AlAsO₄ [No. 13]
functional: r2SCAN
enthalpy of formation: -2.14 eV per atom
observed: AlAsO4 (P3121): formation enthalpy = -1431.1 kJ/mol (298.15 K)

Ti₂Ni₃ [No. 63]
functional: r2SCAN
enthalpy of formation: -0.41 eV per atom

Ru2Ir2Si3As [P21/c]
functional: r2SCAN
enthalpy of formation: -0.60 eV per atom

Mg₅TeSe₃S [No. 4]
functional: r2SCAN
enthalpy of formation: -1.42 eV per atom

TaIr₄Ge [No. 65]
functional: r2SCAN
enthalpy of formation: -0.48 eV per atom

ilmenite-type MgGeO₃
functional: r²SCAN+rVV10
enthalpy of formation: -2.41 eV per atom
observed: MgGeO3 (phase not stated): formation enthalpy = -1208.3 kJ/mol (298 K)

CuVMoO₆ [No. 2]
functional: r²SCAN+U+rVV10
enthalpy of formation: -1.84 eV per atom

RbSbO₃ [No. 34]
functional: r²SCAN+rVV10
enthalpy of formation: -1.81 eV per atom

NaNb₉C₆S₆ [No. 162]
functional: r2SCAN
enthalpy of formation: -0.95 eV per atom

TbYPt₆ [No. 225]
functional: r²SCAN+rVV10
enthalpy of formation: -1.07 eV per atom

ScAlO₃ perovskite
functional: r2SCAN
enthalpy of formation: -3.58 eV per atom

Y₂Cu₅Be₂Al₃ [No. 10]
functional: r2SCAN
enthalpy of formation: -0.37 eV per atom

Rb₂NiTe₂ [No. 12]
functional: r²SCAN+rVV10
enthalpy of formation: -0.79 eV per atom

V6CN [P312]
functional: r2SCAN
enthalpy of formation: -0.55 eV per atom

Ti₂CuZnSi₂ [No. 31]
functional: r2SCAN
enthalpy of formation: -0.50 eV per atom

MgZrF₆ [No. 148]
functional: r2SCAN
enthalpy of formation: -3.97 eV per atom